Calculations on the (11-20) surface plane of Cd<sub>3</sub>Hg<sub>2</sub>Se<sub>5</sub> in R3m, no. 160 (8.6 Å thick film) with DFT (PBEsol) yield an ionization potential (IP) of 5.52 eV.

Calculations on the (100) surface plane of SrO<sub>3</sub> in Aea2, no. 41 (14.7 Å thick film) with DFT (PBEsol) yield an ionization potential (IP) of 4.07 eV.

Calculations on the (100) surface plane of RbNa<sub>2</sub>TaSe<sub>4</sub> in I-42m, no. 121 (3.8 Å thick film) with r2SCAN+D3(BJ) yield an ionization potential (IP) of 5.74 eV.

With DFT (PBEsol), we obtain for the (010) surface plane of Ga<sub>2</sub>PAs in P2<sub>1</sub>/m, no. 11 (9.8 Å thick film) an ionization potential (IP) of 4.96 eV.

With HSE06 hybrid DFT, we obtain for a freestanding sheet of Ag<sub>2</sub>HfCl<sub>6</sub> an ionization potential (IP) of 7.91 eV.

Calculations on the (11-20) surface of In4N3As in P3m1 (7.3 Å film) with r2SCAN+D3(BJ)-ATM yield an ionization potential (IP) of 4.98 eV.

With vdW-DF-cx, we obtain for the (110) surface plane of Y<sub>4</sub>N<sub>2</sub>STe<sub>2</sub> in C2/m, no. 12 (11.1 Å thick film) an ionization potential (IP) of 4.56 eV.

With optB86b-vdW, we obtain for the (11-20) surface plane of MgZn<sub>3</sub>Se<sub>3</sub>Te in R3m, no. 160 (10.3 Å thick film) an ionization potential (IP) of 5.60 eV.

With r2SCAN+D3(BJ)-ATM, we obtain for a neutral S-on-P antisite in a sheet of CaPS<sub>3</sub> (calculated in a cell of 40 atoms) (remark: doubtful) an ionization potential (IP) of 5.54 eV.

With vdW-DF2, we obtain for the (010) surface plane of KO<sub>3</sub>I in P2<sub>1</sub>/m, no. 11 (6.4 Å thick film) an ionization potential (IP) of 6.66 eV.

Calculations on the (111) surface plane of thorium disulphide in Fm-3m, no. 225 (11.4 Å thick film) with EV93 yield an ionization potential (IP) of 5.91 eV.

With DFT (PBEsol), we obtain for the (010) surface plane of CsCo<sub>3</sub>O<sub>6</sub> in C2/m, no. 12 (8.4 Å thick film) an ionization potential (IP) of 5.39 eV.